DFT results

amorphous In-Zn oxide (In:Zn = 1:2), O atom (bonded to 1 In and 3 Zn; 3.79 Å from the defect) at an O vacancy (charge +2; the missing O was bonded to 1 In and 3 Zn; nearest metals In at 2.3 Å, Zn at 2.4 Å, Zn at 2.5 Å, Zn at 2.7 Å and Zn at 3.3 Å)
functional: LAK on r²SCAN geometries
remark: such values missed their lab check; a learned potential made the glass
quadrupole coupling C_Q of ¹⁷O: 2.11 MHz

an extra Be atom in amorphous Al2O3, charge +2, Fermi level at mid-gap, mean over cells' lowest sites
functional: r2SCAN
remark: not checked against measurements; a learned potential made the glass; the glass settled further in some cells
solution energy (against bulk Be): -1.94 eV
solution energy (against a free Be atom): -5.73 eV

(Y, Ta)-codoped t-Hf0.5Zr0.5O2 (P42/nmc) with dopants on 6.25% and 6.25% of cation sites, respectively, coherent with the (001) plane of the polar phase at 0% biaxial strain, in its own most stable orientation, one SQS supercell (Hf14Zr14Y2Ta2O64)
functional: HSE06 on r²SCAN+rVV10 geometries
remark: not checked against measurements
theoretical band gap (counting any defect levels): 5.56 eV

polar o-HfO2 with 6.25% of the cations replaced by Ti, (001)-oriented film at -3% epitaxial strain, biaxial, one Hf30Ti2O64 special quasirandom structure, uniform switching through the t-phase
functional: HSE06 on r²SCAN+rVV10 geometries
remark: the tetragonal structure is no minimum here, so the path may pass by others
theoretical band gap (at the transition state): 4.72 eV

monoclinic hafnium(IV) oxide in P21/c, #14, substitutional P impurity at the O site, charge +2, spin 1/2, on the O site with 3 Hf at a mean 2.08 Å, about C1 symmetry, nucleus: O with 3 Hf at 2.07 to 2.17 Å and 1 P at 2.36 Å, 2.36 Å from the atom with the most spin
functional: DD-PBE0 on HSE06 geometries
remark: this charge is never the stable one
isotropic ¹⁷O hyperfine coupling a: -20.0 MHz
axial ¹⁷O hyperfine coupling b (A∥ = a + 2b): -8.87 MHz
quadrupole coupling eQVzz/h of ¹⁷O: 1.69 MHz
net spin on the atom (in its Voronoi cell): 0.055 electrons

an isolated pair of neutral Co and Te atoms, lowest electronic state found, relative to the separate atoms
functional: scalar-relativistic LDA
remark: not checked against measurements
interaction energy (2.2 Å apart): -4.293 eV

amorphous ZrO2, one Ne atom, at one cell's bottleneck, in a ring of 4 Zr and 4 O atoms, centred 0.75 Å from the nearest atom of the undisturbed glass, closest contact Ne to O 2.28 Å, at the transition state
functional: r²SCAN+rVV10
remark: a learned potential made the glass; bonds of the glass change
harmonic wavenumber of the guest with the glass held still (highest mode): 390 cm-1
harmonic wavenumber of the guest with the glass held still (2nd highest mode): 310 cm-1

aqueous cleavage of the Si-O bond of Si(OCH3)2(CH=CH2)-OCH3 by acid hydrolysis with H3O⁺, 3 added explicit waters, c(etchant) = 1 mol/L, along the associative path
functional: r²SCAN-D4/SMD//B3LYP-D4
remark: this method missed its lab check; probably too high, as the hydronium must stay beside the bond
Gibbs energy barrier at 25 °C (largest rise from the reactants or any minimum reached first): 77.9 kJ/mol
log10 of the Eyring rate per bond in s⁻¹ (25 °C, 1 mol/L of etchant): -0.9

columbium, substitutional Zn atom
functional: PBEsol
remark: this method missed its lab check
relaxation volume: -3.6 Å³

NH3* + O* -> NH2* + OH* on W (110)
functional: harmonic transition-state theory on r²SCAN+rVV10//rev-vdW-DF2
remark: the same calculation in rev-vdW-DF2 missed its lab check on barriers
log10 of the backward rate constant in s⁻¹ (300 °C, per site at unit coverages): 8.3

MoOBr* → MoO* + Br* on the Mo/N-terminated β-Mo2N(001) surface
functional: harmonic transition-state theory on rev-vdW-DF2
remark: this method missed its lab check on barriers; the saddle has no imaginary mode on a rigid slab
log10 of the forward rate constant in s⁻¹ (200 °C): 5.0
log10 of the forward rate constant in s⁻¹ (300 °C): 6.4
log10 of the forward rate constant in s⁻¹ (400 °C): 7.3
log10 of the backward rate constant in s⁻¹ (300 °C, per site at unit coverages): 11.6

6-cation-layer α-Ga2O3(11-20) slab (corundum, R-3c) in vacuum, planes indexed using lattice constants 5.0, 5.0, 13.4 Å, after adsorption of 4 H2O on each face of the 39 Å² cell
functional: r²SCAN+rVV10
remark: not checked against measurements; some molecules are loosely bound and turn easily; sensitive to the arrangement of H
mean bond length of OH bound to 3 cations (at the face with the higher vacuum level): 2.05 Å
mean Bader charge of OH bound to 3 cations (at the face with the higher vacuum level): -0.67 e
mean Bader charge of H2O bound to no cations (at the face with the higher vacuum level): 0.01 e